Task: estimate the HSE12s result for a two-dimensional crystal of CaC12 in P6/mmm (3-layer-thick film).
Answer: vacuum work function 3.50 eV

Task: estimate the r2SCAN meta-GGA result for SnGaIr2Ba(100) surface in P4/nmm (8.9 Å thick film).
Answer: vacuum work function 3.43 eV

Task: estimate the DFT (PBEsol) result for the (110) surface of ScRhCuAl in F-43m (10.9 Å film).
Answer: vacuum work function 3.97 eV

Q: What does DFT (PBEsol) give for PdPt2Ge4(11-20) surface in R-3m (9.9 Å thick film)?
A: The vacuum work function is 4.72 eV.

Q: What does r2SCAN meta-GGA give for Ga5IrSc3(10-10) surface in P-62m (22.8 Å thick film)?
A: The vacuum work function is 3.70 eV.

Task: estimate the DFT (PBEsol) result for Ga5Co2Ba(010) surface in Immm (17.2 Å thick film).
Answer: vacuum work function 3.78 eV

Task: estimate the rev-vdW-DF2 result for a sheet of VOCl in Pmmn (1 layer).
Answer: vacuum work function 5.36 eV

Task: estimate the HSE06 hybrid DFT result for V4GeSiN2(11-20) surface in P-6m2 (5.9 Å thick film).
Answer: vacuum work function 4.24 eV